Computed values

crystal  symmetry  method  remark  E_form [eV per atom]
monoclinic Pb3Sn2ZnTe6  C2/m, #12  DFT (r2SCAN)  -  -0.36
monoclinic Mo4ZrSTe9  Cm, #8  PET-OMat-S (machine-learned potential)  doubtful: it includes the strain energy of another functional's geometry  -0.38
monoclinic CoTiRhSe4  Cm, #8  PET-OMat-S (machine-learned potential)  -  -0.63
Hf4TiMo  Amm2  DFT (PBEsol)  -  0.03
triclinic SnSi3Sb4S4  P1, #1  rev-vdW-DF2  -  -0.22
rhombohedral In2PAs  R-3m, #166  SCAN+rVV10  -  -0.18
InB3N4  Cm  PET-OMat-S (machine-learned potential)  -  -0.59
triclinic C17H10N5O8Te4  P-1, #2  HSE06+D3(BJ)  doubtful: the cell isn't fully relaxed  0.00